DFT results

crystal & symmetry & system & functional & remark & result \\
\hline
Fe₅Pt₄Ni₇ & Pmmm, no. 47 & - & HSE06 & - & density of electronic states g(E) within roughly 0.4 eV on either side of the Fermi level 0.246 states/eV per atom; spin polarization ratio near the Fermi energy -37.51 %; highest spin magnetic moment among all atomic sites 3.601 μB \\
Cu2CdGeS3Te & Cm & Pd substituting for Cu, 1 in 8 & HSE06 & doubtful: it includes the strain energy of another functional's geometry & energy of substitution 0.9 eV \\
V₁₅Ru & Pm3̄m, no. 221 & neutral interstitial C, 32-atom host supercell & MS-B86bl & - & density of electronic states g(E) within roughly 0.4 eV on either side of the Fermi level 1.264 states/eV per atom \\
Ti3GaO & Cmcm & - & MACE-MPA-0 (machine-learned potential) & - & min. optical phonon freq. at Γ (imag. as negative) 112.3 cm-1 \\